{"formula": "NbW2Mo3", "sg": "Cmmm", "case": "(010) surface, 4.7 Å film", "xc": "r2SCAN meta-GGA", "density of states within about 0.2 eV of the Fermi level [states/eV per atom]": 1.964}
{"formula": "CaRhNiSi2 (100) surface", "sg": "I-4m2", "case": "7.9 Å film", "xc": "r²SCAN+rVV10", "density of states within about 0.2 eV of the Fermi level [states/eV per atom]": 0.649}
{"formula": "Mg4La2PtCu (010) surface", "sg": "Amm2", "case": "8.7 Å film", "xc": "HSE06 hybrid DFT", "remark": "doubtful", "density of states within about 0.2 eV of the Fermi level [states/eV per atom]": 0.538}
{"formula": "CTa2", "case": "(11-20)-oriented film, about 8 Å thick, with Cr for the outermost Ta", "xc": "DFT-LDA", "density of states within about 0.2 eV of the Fermi level [states/eV per atom]": 0.751, "spin polarisation near the Fermi level [%]": -5.69, "largest spin moment on one atom [μB]": 1.176}
{"formula": "BaTaSe3 (10-10) surface", "sg": "P6_3/mmc", "case": "6.1 Å film", "xc": "GAM", "density of states within about 0.2 eV of the Fermi level [states/eV per atom]": 0.526}
{"formula": "Ta2CN", "sg": "P-6m2", "xc": "OFR2", "density of states within about 0.2 eV of the Fermi level [states/eV per atom]": 0.519, "mean Fermi velocity [10⁵ m/s]": 3.857}
{"formula": "La6Co2N (010) surface", "sg": "C2/m", "case": "5.7 Å film", "xc": "DFT (PBEsol)", "density of states within about 0.2 eV of the Fermi level [states/eV per atom]": 1.107}
{"formula": "Cu3SbTe4 (100) surface", "sg": "I-42m", "case": "15.1 Å film", "xc": "SOGGA", "density of states within about 0.2 eV of the Fermi level [states/eV per atom]": 0.537}
{"formula": "Ca2PtAu", "sg": "P2_1/m", "xc": "DFT (PBEsol)", "density of states within about 0.2 eV of the Fermi level [states/eV per atom]": 0.338, "shear modulus (Hill average) [GPa]": 25.61, "Young's modulus (Hill average) [GPa]": 67.45, "Poisson's ratio (Hill average)": 0.317, "longitudinal speed of sound in a polycrystal [km/s]": 3.364, "transverse speed of sound in a polycrystal [km/s]": 1.742}
{"formula": "TiBi2 (100) surface", "sg": "Fddd", "case": "8.6 Å film", "xc": "rev-vdW-DF2", "density of states within about 0.2 eV of the Fermi level [states/eV per atom]": 0.838}
{"formula": "YRh2Sn", "sg": "I4/mmm", "xc": "DFT-LDA", "density of states within about 0.2 eV of the Fermi level [states/eV per atom]": 0.440, "mean Fermi velocity [10⁵ m/s]": 5.017}
{"formula": "RhCo3Pt2", "sg": "P-3m1", "xc": "DFT (PBEsol)", "density of states within about 0.2 eV of the Fermi level [states/eV per atom]": 1.132, "spin polarisation near the Fermi level [%]": -54.21, "largest spin moment on one atom [μB]": 1.967}
{"formula": "B20 NiSi (001) surface", "case": "6.7 Å film", "xc": "r²SCAN+rVV10", "density of states within about 0.2 eV of the Fermi level [states/eV per atom]": 0.353}
{"formula": "MgIn6Sn2 (11-20) surface", "sg": "P-3m1", "case": "7.8 Å film", "xc": "r2SCAN meta-GGA", "remark": "doubtful", "density of states within about 0.2 eV of the Fermi level [states/eV per atom]": 0.323}
{"formula": "YCo2Si2 (100) surface", "sg": "I4/mmm", "case": "7.7 Å film", "xc": "SCAN+rVV10", "density of states within about 0.2 eV of the Fermi level [states/eV per atom]": 0.765}
{"formula": "ScCr6Ge6 (10-11) surface", "sg": "P6/mmm", "case": "11.5 Å film", "xc": "HSE06 hybrid DFT", "remark": "doubtful: the cells may be in different spin or electronic states, so their differences needn't come from the stated change", "density of states within about 0.2 eV of the Fermi level [states/eV per atom]": 0.399}